## HgAlInTe4 [C2, #5]
PBEsol+D3 results
excess enthalpy over a mechanical mixture of I-4 HgAl2Te4 and I-4 HgIn2Te4: -6.244 meV per atom